Q: What does PBEsol on rescaled r²SCAN geometries give for B trapped at a vacancy of Al in Ni2Al3 in P-3m1 (the lowest of the inequivalent Al sites, B next to 6 Ni and 6 Al) (remark: not checked against measurements; the lowest interstitial has a host atom off its site, which may take a high barrier to reach; in the undisturbed crystal it would dissolve less, bind to vacancies more strongly and perhaps move faster)?
A: The binding energy of interstitial boron to the vacancy excluding ZPE (positive for attraction) is 2.83 eV and the Eb(B–vacancy) for interstitial B (positive = bound, incl. r²SCAN ZPE) is 2.83 eV.

Task: estimate the r2SCAN result for B at a vacancy trap on the Ta sublattice of Ta4N5 in I4/m (B adjacent to 3 N) (remark: not checked against measurements).
Answer: binding energy of interstitial boron to the vacancy excluding ZPE (positive for attraction) 2.06 eV and E_bind(B_i–vacancy) incl. ZPE (attraction positive) 2.07 eV

Q: What does PBEsol on rescaled r²SCAN geometries give for B at a vacancy trap on the N sublattice of Ti2CN in I4_1/amd (B-Ti coordination number 6, one C leaves its site to form the antisite C_N) (remark: not checked against measurements)?
A: The binding energy of interstitial boron to the vacancy excluding ZPE (positive for attraction) is 3.11 eV and the Eb(B–vacancy) for interstitial B (positive = bound, incl. r²SCAN ZPE) is 3.13 eV.